According to DD-PBE0 on HSE06 geometries, N_{O}–H_{i} in rutile GeO2 (charge +1, spin 1/2, about Cs symmetry, nucleus: O with 3 Ge at 1.89 to 1.92 Å and 1 H at 2.14 Å, 2.67 Å from the atom with the most spin, mean of 2 alike) has an isotropic ¹⁷O hyperfine coupling a of -7.56 MHz, an axial ¹⁷O hyperfine coupling b (A∥ = a + 2b) of -3.77 MHz, a quadrupole coupling eQVzz/h of ¹⁷O of 7.74 MHz and a net spin on the atom (in its Voronoi cell) of 0.020 electrons.

At the r2SCAN+rVV10 level, the reaction O-H* + Ru(tmm)(CO)3 → O-Ru(CO)3(tmm·H)* (Ru(tmm)(CO)3 = tricarbonyl(trimethylenemethane)ruthenium) at a full inhibitor layer of (tert-butyl)(dimethylamino)dimethylsilane (bound by SiMe2(tBu)(NMe2) + H* → SiC6H15* + C2H7N; 2.1 per nm²), less one molecule per cell, on amorphous SiO2 with 4.1 OH per nm² (1.45 nm² cell) (remark: not checked against measurements; one patch of a glass that a learned potential made; the slab has a lower form) shows a reaction energy (from the separated reactants to the adsorbed products) of -0.47 eV.

According to DFT-PBEsol, antipolar Pbca-ZrO2 with 9.38% of the host cations replaced by cerium (zero external stress, random alloy modelled by one Zr29Ce3O64 SQS) (remark: not checked against measurements) has an energy relative to the polar Pca21 phase of -5.6 meV per formula unit.

According to detailed balance with unit sticking on RPBE//rev-vdW-DF2, SiH3F on W(110) (remark: the same calculation in rev-vdW-DF2 missed its lab check on binding energies) has a log10 of the desorption rate constant in s⁻¹ (200 °C) of -5.8, a log10 of the desorption rate constant in s⁻¹ (300 °C) of -1.9 and a log10 of the desorption rate constant in s⁻¹ (400 °C) of 0.8.

At the harmonic transition-state theory on r2SCAN+rVV10//rev-vdW-DF2 level, the reaction O2* → 2 O* on Ru(0001) precovered with 2.0 tmm per nm² (1.02 nm² cell, tmm: trimethylenemethane) (remark: the same calculation in rev-vdW-DF2 missed its lab check on clean surfaces' barriers; no saddle, as the path falls straight to the products) shows a log10 of the backward rate constant in s⁻¹ (300 °C, per site at unit coverages) of -19.4.

According to r2SCAN-D4//ωB97X-D3(BJ), the product complex of the gas-phase ligand exchange CuCl + AlI3 → CuI + AlClI2 (singlet) (remark: not checked against measurements) has an enthalpy at 298 K relative to the separated reactants of -235.5 kJ/mol.

According to r2SCAN with spin–orbit coupling, Li7Ge2 (Cmmm) (r2SCAN structure, axes c < a < b) has a ballistic conductance per area (across the (001) plane) of 0.222 ×10¹⁵ S/m², a ballistic conductance per area (across the (100) plane) of 0.129 ×10¹⁵ S/m², a ballistic conductance per area (across the (010) plane) of 0.0644 ×10¹⁵ S/m², a ballistic conductance per area (across the (110) plane) of 0.112 ×10¹⁵ S/m², a ballistic conductance per area (across the (101) plane) of 0.211 ×10¹⁵ S/m² and a ballistic conductance per area (across the (011) plane) of 0.214 ×10¹⁵ S/m².

At the RPBE//rev-vdW-DF2 level, the reaction Co(Me-amd)* + H* → Co* + HMe-amd* on Co/Si-terminated CoSi(100) (HMe-amd: N,N'-dimethylacetamidine, Me-amd: N,N'-dimethylacetamidinate) (remark: this method puts whole depositions too far uphill) shows a reaction energy (each species adsorbed separately) of 0.87 eV.

At the r2SCAN+rVV10 level, a B atom (in B2H5; bonded to 3 H and B, and to O of the surface) of reacted B2H6 (split into B2H5 (on O) and H (on Ga)) on non-crystalline InGaZnO4 carrying 6.9 OH per nm² of surface (adsorption density 0.86 nm⁻²) (remark: one small patch, and a learned potential made the glass; the surface is metastable, as it has a lower form; other products may be lower) shows a shortest bond length B-H of 1.20 Å, a longest bond length B-H of 1.41 Å, a bond length B-B of 1.79 Å, a bond length B-O (to the surface) of 1.36 Å and a height above the adsorbate-free surface's top heavy atom of 0.9 Å.

According to ωB97X-D3(BJ), the transition state of the gas-phase oxidative addition PtCl2(CO) + H2 → PtH2Cl2(CO) (singlet path, step 2 of 2) has a H-H distance (bond that the reaction breaks) of 1.42 Å, a H-H Mayer bond order (bond that the reaction breaks) of 0.17, a Pt-H distance (shorter bond that the reaction forms) of 1.53 Å, a Pt-H Mayer bond order (shorter bond that the reaction forms) of 0.82, a Pt-H distance (longer bond that the reaction forms) of 1.56 Å and a Pt-H Mayer bond order (longer bond that the reaction forms) of 0.74.

At the PBEsol on HSE06 geometries level, V_{Si}–F_{i} in 4H-SiC (P63mc) (4H polytype, charge -2, spin 1/2, on the quasi-cubic site of Si, about Cs symmetry, nucleus: C with 3 Si at 1.77 Å, 3.55 Å from the atom with the most spin, mean of 2 alike) shows an isotropic ¹³C hyperfine coupling a of 10.5 MHz, an axial ¹³C hyperfine coupling b (A∥ = a + 2b) of 8.53 MHz and a net spin on the atom (in its Voronoi cell) of 0.092 electrons.

According to ωB97M-V//ωB97X-D3(BJ), the gas-phase dissociative electron attachment e⁻ + tBuNHNH2 → (CH3)2CNHNH2 + CH3⁻ (parent molecule: tert-butylhydrazine) (remark: not checked against measurements) has a thermochemical threshold energy at 0 K of 3.38 eV.